crystal & symmetry & case & theory & remark & E_sol relative to the pure solute element [eV] \\
\hline
intermetallic SrMnBi2 & I4/mmm & single lanthanum impurity atom & r2SCAN+rVV10 & it replaces Sr; with a chemical potential of -2.27 eV for the replaced atom & -2.63 \\
FeCo3 & Fm-3m & dilute Si solute & r2SCAN & it replaces Co; with a chemical potential of 0.0 eV for the replaced atom & -1.12 \\
B1 zirconium nitride & - & single selenium impurity atom & r2SCAN & it replaces N; with a chemical potential of -3.43 eV for the replaced atom & 0.99 \\
intermetallic Y8CoIn3 & P63mc & single aluminum impurity atom & r2SCAN & it replaces In; with a chemical potential of -1.62 eV for the replaced atom & -1.07 \\
intermetallic TaRu3 & P-6m2 & single rhodium impurity atom & r2SCAN & it replaces Ta; with a chemical potential of -1.07 eV for the replaced atom & -2.26 \\
L12 Sc3In & - & single arsenic impurity atom & r2SCAN & it replaces In; with a chemical potential of -1.46 eV for the replaced atom & -2.14 \\
cobalt monoboride & Pnma & single sulfur impurity atom & r2SCAN & it replaces B; with a chemical potential of -0.57 eV for the replaced atom & 2.53 \\
platinum digermanide & Pnnm & single gallium impurity atom & r2SCAN & it replaces Ge; with a chemical potential of 0.0 eV for the replaced atom & -0.06 \\
zeta-Fe2N-type ditungsten carbide & - & single rhodium impurity atom & r2SCAN & it replaces W; with a chemical potential of 0.0 eV for the replaced atom & 0.75 \\
D019 WCo3 & - & single manganese impurity atom & r2SCAN & it replaces Co; with a chemical potential of 0.0 eV for the replaced atom & 0.30 \\
Hf3Ge2 & P4/mbm & dilute As solute & r2SCAN & it replaces Ge; with a chemical potential of -1.13 eV for the replaced atom & -1.75 \\
intermetallic EuCdPb & P63mc & single manganese impurity atom & r2SCAN & it replaces Cd; with a chemical potential of -0.29 eV for the replaced atom & 0.27 \\